DFT results

HfZrNb2Ge2 (I4mm, #107) / DFT-PBEsol / average volume per atom 18.0 A^3/atom